HSE gives Pt2B (No. 194) ((0001) plane strained biaxially by +2.25%, remaining dimensions unchanged) (remark: without LO-TO splitting) a highest Γ-point phonon frequency of 474 cm-1.
PET-MAD-S 1.6+D3(BJ) (machine-learned potential) predicts that Be2Zn3Se4Te (No. 44) has a G_Hill of 36.56 GPa, a polycrystalline Young's modulus (Hill) of 92.39 GPa, an isotropic Poisson ratio (VRH) of 0.264, a polycrystalline P-wave velocity of 4.695 km s⁻¹, an aggregate shear-wave velocity V_S of 2.661 km s⁻¹ and a Θ_D (elastic) of 318.5 K.
PET-OMat-S (machine-learned potential) gives CrSnO4 (No. 65) a volume per atom of 11.3 Å^3/atom.
r²SCAN gives TaNbAsP (No. 7) (+1.5% (010) biaxial strain) an a-axis length of 4.874 Å, a cell length b of 4.764 Å, a unit-cell parameter c of 6.357 Å, a density of 9.246 g/cc, a mean nearest-neighbor separation of 2.566 Å and a minimum distance from P to its nearest neighbors of 2.556 Å.